According to r2SCAN+rVV10, MgIrCl6 (C2) has a plasma frequency of 1.02 eV, a rms Fermi velocity of 1.24 ×10⁵ m/s, a resistivity times mean free path of 61.8 ×10⁻¹⁶ Ω m², a lowest plasma frequency of 0.87 eV, a highest plasma frequency of 1.19 eV and a resistivity times mean free path along best axis of 48.5 ×10⁻¹⁶ Ω m².
According to r²SCAN, Ni₆GeS₂ (No. 107) has a plasma frequency of 2.23 eV, a rms Fermi velocity of 2.16 ×10⁵ m/s, a resistivity times mean free path of 24.1 ×10⁻¹⁶ Ω m², a lowest plasma frequency of 0.87 eV, a highest plasma frequency of 2.66 eV and a resistivity times mean free path along best axis of 17.1 ×10⁻¹⁶ Ω m².